Calculated properties

Task: estimate the r2SCAN result for GaAl2P3 in Imm2, #44 (temperature: 300, grain: 20).
Answer: lattice thermal conductivity in its best direction at 300 K by the Boltzmann equation in r2SCAN 53.08 W/(m K), mean lattice thermal conductivity with one isotope of each element at 300 K by the Boltzmann equation in r2SCAN 46.47 W/(m K), share of the heat-carrying phonons' scattering that is by four-phonon collisions at 300 K by the Boltzmann equation in r2SCAN 5.3 %, free path beyond which half of the heat is carried at 300 K by the Boltzmann equation in r2SCAN 312.4 nm, lattice thermal conductivity along a at 300 K by the Boltzmann equation in r2SCAN 53.08 W/(m K) and lattice thermal conductivity along b at 300 K by the Boltzmann equation in r2SCAN 41.63 W/(m K)

Task: estimate the r2SCAN result for Ca3GeN3 in R-3, #148.
Answer: lattice thermal conductivity in its best direction at 300 K by the Boltzmann equation in r2SCAN 7.13 W/(m K)

Task: estimate the r2SCAN result for GdFe4B in P6/mmm, #191.
Answer: bulk modulus 146 GPa

Task: estimate the r2SCAN result for the (0001) face of Li2UCl6 in P-31m, #162.
Answer: ionization energy 6.68 eV

Task: estimate the r2SCAN result for Ga4SnSb2Se in I-42m, #121.
Answer: electronic permittivity by r2SCAN 15.45

Task: estimate the r2SCAN+rVV10 result for MgHgTe2 in I-42d, #122 (temperature: 300).
Answer: lattice thermal conductivity in its best direction at 300 K by the Boltzmann equation in r2SCAN 0.68 W/(m K), mean lattice thermal conductivity with one isotope of each element at 300 K by the Boltzmann equation in r2SCAN 0.68 W/(m K), share of the heat-carrying phonons' scattering that is by four-phonon collisions at 300 K by the Boltzmann equation in r2SCAN 35.4 %, free path beyond which half of the heat is carried at 300 K by the Boltzmann equation in r2SCAN 21.5 nm, lattice thermal conductivity along a at 300 K by the Boltzmann equation in r2SCAN 0.66 W/(m K) and lattice thermal conductivity along b at 300 K by the Boltzmann equation in r2SCAN 0.66 W/(m K)

Task: estimate the r2SCAN+rVV10 result for Cd4Se3S in Pmn21, #31.
Answer: volume 27.5 Å³/atom

Q: What does derived from displacements and Berry phases for the dielectric response (r2SCAN) give for SrIrO4 in C2/c?
A: The lowest polar vibration is 82 cm⁻¹.

Q: What does r2SCAN give for Ca2IrPdI in P-6m2?
A: The formation energy is -0.88 eV/atom.

Q: What does derived from AMSET without the carriers' screening of phonons (r2SCAN's bands fitted to HSE06's, with spin-orbit coupling), and from the phonons' Boltzmann equation (r2SCAN+rVV10) give for In7GaP8 in F-43m, #216?
A: The peak figure of merit with electrons at 900 K for the lattice scaled from 300 K is 0.085.

Task: estimate the r2SCAN+U result for Zn3MnFe8O16 in R3m, #160.
Answer: volume 10.8 Å³/atom

Task: estimate the PBEsol result for Ti4MoN4 in I4/m, #87.
Answer: phonon-limited resistivity at 300 K 26.2 μΩ cm

Q: What does r2SCAN give for the (0 0 1) face of Rb2TeF7 in C2/c, #15 (remark: perhaps lowered by a distortion)?
A: The surface energy is 0.16 J/m2.

Task: estimate the phonons at Γ and the response to a field (r2SCAN) result for orthorhombic calcium zirconium oxide.
Answer: static permittivity, as AMSET was given it 37.6 and polar phonon's effective energy 73 meV

Task: estimate the G0W0@r2SCAN (with r2SCAN's spin-orbit coupling added) result for Ag2HgSiSe4 in I-4, #82.
Answer: theoretical least direct gap by G0W0 with spin-orbit coupling 1.36 eV and theoretical excess of the least direct gap over the band gap by G0W0 with spin-orbit coupling 0.00 eV

Task: estimate the r2SCAN result for SrAg2SiS4 in I222.
Answer: density 4.34 g/cm³, energy above competing phases -15 meV/atom and cohesive energy 4.02 eV/atom
Experimentally, SrAg2SiS4 (tetragonal, I-42m) has a density of 4.379 g/cm³ (X-ray density).

Q: What does r2SCAN give for BaCrF5 in P212121, #19?
A: The shear modulus is 26 GPa and the Young's modulus is 67 GPa.

Task: estimate the r2SCAN result for the (001) surface of BaSr2UN4 in Fmm2.
Answer: surface energy 0.91 J/m2

Q: What does r2SCAN give for SrSc2 in I4/mmm?
A: The density is 2.99 g/cm³, the energy above competing phases is 264 meV/atom, the cohesive energy is 3.02 eV/atom and the states at Fermi level is 1.14 per eV per atom.

Q: What does r2SCAN give for rock-salt calcium telluride in Fm-3m, #225 (spin-unpolarized)?
A: The density is 4.28 g/cm³ and the cohesive energy is 4.10 eV/atom.
In the lab, CaTe (B1, Fm-3m) shows a density of 4.33 g/cm³. In the lab, CaTe (Fm-3m) shows a cohesive energy of 662 kJ/mol (heats of formation).

Task: estimate the r2SCAN, with independent particles result for HgBi2 in P-3m1, #164.
Answer: film's extinction coefficient k at 365 nm 3.51 and film's refractive index n at 365 nm 0.71

Task: estimate the r2SCAN result for V4MoMn in P4/mmm, #123.
Answer: density 7.32 g/cm³, energy above competing phases 28 meV/atom, cohesive energy 4.69 eV/atom and states at Fermi level 0.91 per eV per atom

Task: estimate the PBEsol with the coupling to phonons result for Mo2Si in I4/mcm, #140.
Answer: Sommerfeld coefficient γ 9.03 mJ/(mol K²)

Q: What does r2SCAN+rVV10 give for KInSe2 in Fdd2, #43?
A: The net magnetic moment is 0.00 μB/atom.